{"compound": "zincite (zinc monoxide)", "system": "Li_Zn-Ag_Zn pair, charge -1, spin 1/2, about Cs symmetry, nucleus: Zn with 4 O at 1.92 to 1.98 Å, 3.21 Å from the atom with the most spin, mean of 2 alike", "method": "DD-PBE0 on HSE06 geometries", "remark": "the isotropic part lacks core polarization", "isotropic ⁶⁷Zn hyperfine coupling a [MHz]": -7.21, "axial ⁶⁷Zn hyperfine coupling b (A∥ = a + 2b) [MHz]": -0.55}
{"compound": "wurtzite AlN", "space_group": "P63mc", "system": "Ca on Al's site next to Zn on Al's site, charge +1, spin 3/2, about Cs symmetry, nucleus: Zn with 4 N at 1.97 to 2.07 Å, part of the defect, 3.96 Å from the atom with the most spin", "method": "PBEsol on HSE06 geometries", "remark": "a state with opposed spins is lower; the ground state is unsure; the isotropic part lacks core polarization", "isotropic ⁶⁷Zn hyperfine coupling a [MHz]": -6.98, "axial ⁶⁷Zn hyperfine coupling b (A∥ = a + 2b) [MHz]": 2.37}